Simulation summary

We ran PBE on a film with its surfaces parallel to the (010) planes of IrNiSi2 (slab thickness of about 12 Å, indexed in the ordered cell, Ir atoms nearest the surface replaced with Co) and found that its D(E) averaged from about 0.2 eV below to about 0.2 eV above EF is 0.476 states/eV per atom.
When Ba2SbVO6 (Pm) is calculated with PET-OMat-S (machine-learned potential) (remark: doubtful: it relaxed to a cell whose proportions differ from the given one's by over 8%), the Voigt–Reuss–Hill shear modulus is 24.03 GPa, the E_VRH is 64.04 GPa, the isotropic Poisson ratio (VRH) is 0.333, the longitudinal wave speed cL in a polycrystal is 4.418 km/s, the isotropic aggregate VS is 2.212 km/s and the Debye temperature from elastic constants is 280.0 K.
When a film with its surfaces parallel to the (100) planes of Mg3H2Cl4 (slab thickness of about 7 Å, indexed in the ordered cell, Cl atoms nearest the surface replaced with F) is calculated with PBEsol, the VBM depth below vacuum is 6.6 eV.
When the B_i^0 defect in Co2Ni2Si7Ge (Fmm2) (supercell size: 24 atoms, reference: pure elements) is calculated with PBE, the formation energy E_f is 3.2 eV.
When an iron arsenic sulfide(010) slab (P21/c) (thickness t = 5.6 Å) is calculated with PBE (remark: doubtful), the electron affinity χ is 4.7 eV.
We ran r²SCAN on the Vac_In^0 defect (site 1 of 6) in In6GaAs7 (P1) (supercell size: 28 atoms, reference: pure elements) (remark: doubtful: it includes the strain energy of another functional's geometry) and found that its formation energy E_f is 3.8 eV.
When the (11-20) surface of BaSrF4 (R-3m) (8.6 Å film) is calculated with PBE, the surface energy γ is 0.4 J m-2.
When CaCu2Si2 (I4/mmm) is calculated with PBEsol, the D(E) averaged from about 0.4 eV below to about 0.4 eV above EF is 0.320 states/eV per atom.